(101) surface of α-cristobalite SiO₂ bearing 2.4 trimethylsiloxy and 2.4 OH groups per square nanometer, C atom (bonded to 3 H and Al; one of 2 alike) of intact adsorbed AlHMe2, at a coverage of 0.61/nm² by PBEsol ΔSCF on r2SCAN+rVV10 geometries (remark: not checked against measurements; one of several forms of this termination) => core-level C 1s binding-energy shift (relative to C bonded to 3 H and Al in gaseous AlHMe2) -1.86 eV